{"formula": "CoFe2Ni2Pt3", "sg": "No. 25", "xc": "MACE-MPA-0 (machine-learned potential)", "lowest Γ-point phonon frequency excluding acoustic modes (imaginary reported as negative) [1/cm]": 87.84}
{"formula": "GePb", "sg": "No. 186", "xc": "r2SCAN", "formation energy per atom [eV/atom]": 0.25}
{"formula": "Al3N4Sc", "sg": "No. 215", "xc": "rVV10", "formation energy per atom [eV/atom]": -1.49}
{"formula": "germanium(II) fluoride (GeF2)", "sg": "No. 62", "case": "-1.5% biaxial strain in the (001) plane", "xc": "PBE+D3(BJ)", "distance from germanium to the furthest atom in its first coordination sphere [Å]": 1.988, "lattice strain perpendicular to the (001) planes [%]": 1.328}
{"formula": "Ge5Si3", "sg": "No. 156", "case": "+2.4% biaxial strain in the (0001) plane, other dimensions held", "xc": "r2SCAN", "strain energy [meV atom⁻¹]": 15.15, "average in-plane stress (tensile positive) [GPa]": 4.590}
{"formula": "rock-salt silver(I) bromide", "xc": "WC", "hole effective mass mh* harmonically averaged over directions [m_0]": 0.496, "lab value": "hole mass = 1.71 m_e (single crystal, polaron mass; one of two values from band anisotropy, cyclotron resonance)"}
{"formula": "AlGaO3", "sg": "No. 161", "case": "-1% biaxial strain in the (0001) plane", "xc": "PBE+D3", "conduction-band effective mass [m_0]": 0.33}
{"formula": "CsGaF4", "sg": "I-4m2", "xc": "PET-MAD-S 1.6 (machine-learned potential)", "remark": "without LO-TO splitting", "highest-frequency Γ mode without LO–TO splitting [1/cm]": 624}